First-principles data

Compound, System, Method, Remark, Stable charge across the gap of Al0.25Ga0.75N [e]
"N dangling bond + H, backed by two Si, near the interface of Si3N4 on polar Al0.25Ga0.75N faces", "4.6 Å into the amorphous Si3N4 from interface 2, the N face, (000-1), of Al0.25Ga0.75N against Si3N4", hybrid DFT (HSE06), one site in one model; shallow levels aren't counted; a lower structure may be missing, 0.00
O on N's site near the interface of Al2O3 on Al0.25Ga0.75N(0001), "3.6 Å into the Al0.25Ga0.75N from interface 1, the Ga face, (0001), of Al0.25Ga0.75N against Al2O3", hybrid DFT (HSE06), one site in one model; shallow levels aren't counted, 1